- In4P2NSb (R3m): PBEsol+D3(BJ) density of states within about 0.2 eV of the Fermi level 0.124 states/eV per atom